DD-PBE0 on HSE06 geometries gives indium incorporated on the gallium sublattice neighboring a missing gallium atom in wurtzite gallium(III) nitride [P63mc] (charge -1, spin 1, about Cs symmetry, nucleus: Ga with 4 N at 1.85 to 1.98 Å, 3.3 Å from the atom with the most spin, mean of 2 alike) a CQ(⁶⁹Ga) of -25.4 MHz and a Voronoi spin population of the atom of -0.001 electrons.

DD-PBE0 on HSE06 geometries gives technetium incorporated on the gallium sublattice in β-gallia [C2/m] (charge +1, spin 3/2, on the Ga site with 6 O at a mean 2.00 Å, about Cs symmetry, nucleus: Ga with 4 O at 1.82 to 1.89 Å, 3.36 Å from the atom with the most spin) a CQ(⁶⁹Ga) of 19.7 MHz and a Voronoi spin population of the atom of 0.004 electrons.